First-principles data

Ag2ZnGa2S5 (Cm) was studied in PET-MAD-S 1.6 (machine-learned potential), where its volume equals 21.1 Å³ per atom. trigonal Ga<sub>3</sub>BAs<sub>4</sub> (P3m1, #156) was studied in GFN1-xTB (tight binding), where its volume equals 21.2 Å³ per atom.